First-principles data

monoclinic HfO2, niobium substitutional on hafnium complexed with a strontium substitutional on hafnium, charge 0, spin 1/2, about C1 symmetry, nucleus: Hf with 7 O at 2.03 to 2.22 Å, 3.08 Å from the atom with the most spin | DD-PBE0 on HSE06 geometries (remark: this charge is never the stable one; the isotropic part lacks core polarization) | isotropic ¹⁷⁷Hf hyperfine coupling a: -6.89 MHz | axial ¹⁷⁷Hf hyperfine coupling b (A∥ = a + 2b): -0.32 MHz